According to r²SCAN+rVV10, the band of the rock of CH3 bonded to Hf (mixed with the motion of the slab's own bonds; 3 modes per cell) at the reacting site after the step O-H* + Hf(MeCp)2Me(OMe) → O-Hf(MeCp)Me(OMe)* + MeCpH on Q³ α-cristobalite SiO2(101) surface (4.9 SiOH nm⁻²) (slab model with a cell area of 1.6 nm²) (remark: such values missed their lab check in r2SCAN+rVV10; the product may have lower forms; less sure, as it couples to atoms that were held) has a harmonic vibrational frequency (intensity-weighted average) of 546 1/cm and a vibrational wavenumber in the harmonic approximation with hydrogen exchanged for deuterium of 453 1/cm.